Calculated properties

Task: estimate the r2SCAN meta-GGA result for an O atom (bonded to 3 Ga; 2.71 Å from the defect) at an O vacancy (charge +2; the missing O was bonded to 1 Ga and 2 Zn; nearest metals Zn at 2.2 Å, Zn at 2.4 Å, Ga at 2.5 Å, Ga at 2.7 Å and Ga at 2.7 Å) in amorphous InGaZnO4 (cooled at 270 K/ps) (remark: such values missed their lab check; a learned potential made the glass; includes a lasting rearrangement of the glass; the sign means little, as η is near 1).
Answer: quadrupole coupling C_Q of ¹⁷O 3.82 MHz and field-gradient asymmetry η 0.96